First-principles data

compound; space group; system; theory; result
Sr2ZnSb2; Cmc21; -; DFT (r2SCAN); "refractive index for light polarized along the a axis 3.258; refractive index nb (E ∥ b) 3.147; index of refraction for c-polarized light 3.200"
Pt2CsSe3; R-3m; -; r2SCAN+rVV10; "phonon cut-off frequency ν_max 232 cm^-1; ωLO,max at Γ 232 cm^-1; phonon band center 140 cm^-1; Debye temperature θD from the average phonon frequency 268 K; largest phonon band gap 11 cm^-1; vibrational zero-point energy 26.0 meV/atom"
UPO4Cl; Cmcm; -; r2SCAN+U; magnetic moment 0.29 μ_B/atom
CdSmCsTe3; Cmcm; -; r2SCAN+rVV10; E_f -1.32 eV per atom
Nb2Ca4O9; P2_1/c; -; DFT (r2SCAN); "mean Ca on-site force constant 137 N/m; mean Nb on-site force constant 484 N/m; mean O on-site force constant 189 N/m"
γ-CaSO4; P6_222; -; DFT (r2SCAN); "elastic constant C11 110 GPa; elastic constant C12 38.6 GPa; elastic constant C13 37.8 GPa; elastic constant C33 152 GPa; elastic constant C44 33.8 GPa"
Hg2Ge2AsP3; C2; -; HSE06+SOC; "undoped Seebeck coefficient at 300 K in the density-of-states scattering model -817 uV/K; undoped Seebeck coefficient at 600 K in the density-of-states scattering model -409 uV/K; undoped Seebeck coefficient at 900 K in the density-of-states scattering model -262 uV/K"
51R-SiC; R3m; at 600 K; DFT (r2SCAN); "heat-carrier mean free path (median) 150 nm; thermal-conductivity-weighted median phonon group velocity 6.6 km s⁻¹; median lifetime of heat-carrying phonons 15 ps"
cubic BaBiO3; Fm-3m; -; HSE06+SOC; "Seebeck coefficient α at 300 K without doping -140 uV/K; Seebeck coefficient α at 600 K without doping -71 uV/K; Seebeck coefficient α at 900 K without doping -51 uV/K"
IrEuGe2; Cmcm; -; DFT (r2SCAN); "pressure coefficient dω/dp of the highest optical phonon 4.4 cm-1/GPa; mode Grüneisen parameter γ(ω_max) 1.70; lowest mode Grüneisen parameter γi, excluding modes below 50 cm-1 0.0; elastic bulk modulus 98 GPa"
InBiLa2O7; Imma; -; DFT (r2SCAN); "mean La on-site force constant 178 N/m; mean Bi on-site force constant 461 N/m; mean In on-site force constant 238 N/m; mean O on-site force constant 155 N/m"
V2SrO2F8; C2/m; -; r2SCAN+rVV10; E_f -3.27 eV per atom